Calculated properties

According to LDA, Bi2HgInP2 (space group No. 6) (in the unit cell of InHgBi2As2) has a near-Fermi-level density of states (DOS, window half-width ≈ 0.2 eV) of 0.440 states/eV per atom. According to PBEsol, NiNdSi3 (space group No. 107) has a near-Fermi-level density of states (DOS, window half-width ≈ 0.2 eV) of 1.279 states/eV per atom, a DOS spin polarization near EF of 78.80 % and a largest local magnetic moment (spin contribution) of 3.164 μ_B.